r2SCAN predicts that magnesium orthotellurate [R-3] has a shortest Te–O bond length of 1.92 angstrom and a shortest Mg–O bond length of 2.02 angstrom.
r2SCAN predicts that a (110)-oriented wurtz-stannite Cu2MnSiS4 surface (MnS-terminated, with CuS beneath) has a site-projected magnetic moment of the outermost Mn atoms of 4.14 μB.
r2SCAN predicts that the (110) surface of Zn2SiO5 [Imm2] (ending in half a plane of O over ZnO) has a workfunction of 7.05 eV.
PBE0 gives Ta_Zr-N_O in m-zirconium(IV) oxide (remark: N_O–Ta_Zr(+6) may not be converged) an E_bind for (N_O–Ta_Zr)[+6] from N_O[+5] + Ta_Zr[+1] (positive means attraction) of -1.12 eV.
r²SCAN with HSE06 band edges gives F on Se's site in Mg2ZnSe2S [Cmc21] an unpaired electron count at charge +1 of 0.00, an unpaired electron count at charge 0 of 1 and an unpaired electron count at charge -1 of 0.00.
HSE06 predicts that Mn on Si's site in Si2ON2 [Cmc21] (remark: further charges may be stable) has an emission FWHM at 300 K for hole capture in charge state -2 of 0.76 eV.
HSE06 predicts that the (001) surface of MgCdTe2 [I-42d] (ending in Mg (out of MgCd) over 2 Te, from the bulk band edges) has an E_vac − E_CBM of 4.57 eV.
r²SCAN with HSE06 band edges predicts that the Li_Sr defect in Sr2InTaO6 [C2/m] has a photoluminescence linewidth at 300 K for recombination of a conduction-band electron with the defect in charge state 0 of 0.67 eV.
PBE0 gives Ti_Hf-F_O in zircon-type hafnium(IV) silicate an E(+1/0) - E_VBM of 3.63 eV, an E(0/-1) - E_VBM of 6.22 eV and an E(-1/-3) - E_VBM of 7.03 eV.
r2SCAN predicts that a chemically disordered alloy of LaCu0.875Ga0.125O3 [R-3c] has a formation enthalpy of -2.35 eV per atom.
r²SCAN with HSE06 band edges predicts that the H_i defect in AgCu3O2 [R-3m] has an unpaired electron count at charge +1 of 0.00, an unpaired electron count at charge 0 of 1 and an unpaired electron count at charge -1 of 0.00.
r²SCAN+U gives a chemically disordered alloy of NiMn0.75Rh0.25F6 [R-3] a mean abs. μ_spin in Ni spheres of 1.74 μB, a mean abs. μ_spin in Mn spheres of 2.56 μB and a mean abs. μ_spin in Rh spheres of 0.59 μB.
DD-RSH-CAM predicts that the Ce_Si defect in beta-trisilicon tetranitride has an E(0/-1) - E_VBM of 3.72 eV, an E_CBM - E(0/-1) of 3.19 eV, an E(-1/-2) - E_VBM of 6.62 eV, an E_CBM - E(-1/-2) of 0.30 eV, an E(-2/-3) - E_VBM of 6.91 eV and an E_CBM - E(-2/-3) of 0.00 eV.
r2SCAN gives the (100) surface of rutile TaO2 [P42/mnm] (ending in O over Ta) a specific surface energy of 1.58 J/m².
HSE06 gives the Li_Ca defect in BaCaMgAsP [Cmc2_1] an E(0/-1) - E_VBM of 0.02 eV and an E_CBM - E(0/-1) of 1.29 eV.
r²SCAN+rVV10 with HSE06 band edges gives As on P's site in Rb2Zn2AsP [P-6m2] (in the growth that favours it most) an energy of formation for net charge 0 with the electron chemical potential at the VBM of 0.01 eV.
HSE06 predicts that the O_P defect in chalcopyrite BeSnP2 (remark: further charges may be stable) has an E(+1/-1) - E_VBM of 0.69 eV and an E_CBM - E(+1/-1) of 0.95 eV.
r2SCAN gives a (100)-oriented L21 Co2TiSi surface (terminated by 2 Co, with TiSi beneath) a workfunction of 4.11 eV.
r2SCAN predicts that a (110)-oriented AuBe5-type LuCu5 surface (terminated by 2 Cu, with LuCu3 beneath and, on the other side, LuCu3-terminated, with 2 Cu beneath) has an averaged surface energy E_surf of 1.71 J/m² and a mean tensile surface stress τ (in-plane average) of 1.3 N/m.
r²SCAN+rVV10 with HSE06 band edges gives the O_Te defect in tellurium [R-3] (in the growth environment that most promotes this defect) (remark: further charges may be stable) an energy of formation for net charge 0 with the electron chemical potential at the VBM of 1.26 eV and an energy of formation for net charge -2 with the electron chemical potential at the VBM of 2.39 eV.
r²SCAN with HSE06 band edges gives the O_i defect in A-type dysprosium sesquioxide (in the growth environment that most promotes this defect) an energy of formation for net charge +2 with the electron chemical potential at the VBM of 1.70 eV, an energy of formation for net charge 0 with the electron chemical potential at the VBM of 1.66 eV and an energy of formation for net charge -2 with the electron chemical potential at the VBM of 6.66 eV.
r²SCAN with HSE06 band edges predicts that the S_In defect in LaInS3 [Pnma] (remark: further charges may be stable) has an unpaired electron count at charge +2 of 1 and an unpaired electron count at charge +1 of 0.00.
HSE06 predicts that a (110)-oriented ordered GaSb0.75As0.25 surface [P-43m] (Ga2Sb2-terminated, with Ga2SbAs beneath, from the bulk band edges) has a valence band maximum below the vacuum level of 4.88 eV.
r2SCAN gives a (10-11)-oriented FeTa3S6 surface [P6_322] (S-terminated, with Ta, S, S, Ta, S and Fe beneath) a workfunction of 4.51 eV.
r²SCAN+rVV10 gives Ba8RhAu2 [C2/m] an energy cost of exfoliation per unit area (ΔE_exf) of 36.6 meV/Å^2, an exfoliation energy per atom of 230 meV/atom, a N(E_F) of the monolayer of 0.59 per eV per atom, a monolayer work function of 2.48 eV and a net moment μ_net of the free-standing layer of 0.86 μB per formula unit.
r2SCAN gives a (100)-oriented LuCoC2 surface [Amm2] (terminated by a half layer of Lu, with CoC2 beneath) a specific surface energy of 2.10 J/m².
r2SCAN gives a (11-1)-oriented Ca4RhAg surface [C2/c] (Ca-terminated, with Ca beneath) a workfunction of 2.67 eV.
r²SCAN+rVV10 predicts that the (10-1) surface of Sr6Te3SeS2 [C2/m] (ending in Sr6Te3SeS2 over Sr6Te3SeS2, from the bulk band edges) has an E_vac − E_CBM of 2.42 eV.
r²SCAN with HSE06 band edges predicts that the N_O defect in BiMg2O2(PO4) [Pnma] (Wyckoff position 4c at (0.26, 0.25, 0.31), growth conditions giving the defect its lowest formation energy) has an E_form (E_F at midgap) of 3.43 eV.
r2SCAN gives a (001)-oriented Cs2SrV4O12 surface [P4/mmm] (terminated by a half layer of Cs2Sr, with 4 O beneath) a calculated electronic band gap of the surface of 2.47 eV.
r²SCAN+U predicts that the Vac_O[0] defect in Bi2Cr3O8 [P6_3mc] (6c site (0.49, 0.51, 0.59), under O-rich conditions) has an E_form of 2.53 eV.
HSE06 predicts that a (010)-oriented magnesium orthovanadate surface [Cmce] (terminated by a half layer of MgO2, with VO2 beneath, from the bulk band edges) has a valence band maximum below the vacuum level of 9.56 eV.